We ran ωB97M-V//ωB97X-D3(BJ) on the gas-phase ion-pair formation e⁻ + PtMe(cod) → Pt(cod)⁺ + CH3⁻ + e⁻ (cod: 1,5-cyclooctadiene) (remark: not checked against measurements) and found that its thermochemical threshold Eth(0 K) is 8.54 eV.

We ran DD-RSH-CAM on interstitial Ru in ZrO2 in Pca21 (remark: this charge state isn't settled) and found that its dNN(Ru–O) at q = +5 is 1.88 Å, its dNN(Ru–O) at q = +4 is 1.88 Å, its dNN(Ru–O) at q = +3 is 1.94 Å, its dNN(Ru–O) at q = +2 is 2.02 Å, its dNN(Ru–O) at q = 0 is 2.02 Å and its dNN(Ru–O) at q = -2 is 1.99 Å.

We ran RPBE//r2SCAN+rVV10 on the reaction O-H* + MoO2Cl2 → O-MoO2Cl* + HCl (first ligand exchange) on amorphous HfO2 surface with an OH density of 6.7 nm⁻² (1.19 nm² simulation cell) (remark: r2SCAN+rVV10 missed its lab check on barriers; one patch of a glass that a learned potential made; other bonds change too; the saddle may be that of another motion) and found that its barrier for the back reaction of the adsorbed products is 0.15 eV and its effective energy barrier including the desorption step (largest climb from any state to any later state) is 0.20 eV.

When gaseous BF3 (name: boron trifluoride) is calculated with CCSD(T)//ωB97X-D3(BJ), the vertical ionization potential is 16.08 eV and the adiabatic ionisation potential (AIP) is 15.62 eV.